First-principles data

Compound; Space group; Functional; ΔH_f [eV atom⁻¹]; experiment
Mg2MnH7; No. 77; r2SCAN; -0.2; -
LiNi2F6; No. 65; r²SCAN+U; -2.3; -
YAl; No. 221; r2SCAN; -0.4; -
Ca2EuPt3P3; No. 189; r²SCAN+rVV10; -1.3; -
LiTi2F6; No. 22; r²SCAN+U; -3.4; -
ScRh3B; Pm-3m; PBE; -0.8; -
CsNa2Pb2Cl7; No. 139; PBEsol; -1.5; -
CaLaSi; No. 139; r2SCAN; -0.6; -
Na2CuO2; No. 71; r2SCAN; -1.2; -
Li2RhCd; F-43m; r2SCAN; -0.2; -
La4Pt3As2Te2; No. 44; PBE; -1.3; -
Pb2NiIrO6; No. 160; PBE; -0.8; -
TiRhZn2; No. 225; r2SCAN; -0.4; -
Sc4Be3Ge4; No. 187; r2SCAN; -0.6; -
ferroelectric orthorhombic zirconium(IV) oxide; -; r2SCAN; -3.7; ZrO2 (phase not stated): formation enthalpy = -1080 kJ/mol (298 K)
Lu2Co3OsSi4; P-4m2; r2SCAN; -0.7; -
TiTa2Co3; No. 166; PBE; -0.3; -
RaBa2Th3O9; P-3m1; HSE06; -3.3; -
Hg2Ni3PdS6; No. 164; r²SCAN+rVV10; -0.4; -
Cr2SbAsO6; No. 146; r2SCAN; -1.9; -
PdBrF; No. 59; r²SCAN+rVV10; -0.8; -
CaGa2As2; No. 166; r²SCAN+rVV10; -0.8; -
Na3CrO4; No. 121; r²SCAN+U; -1.9; -
Hf4CuSi2; No. 65; r2SCAN; -0.5; -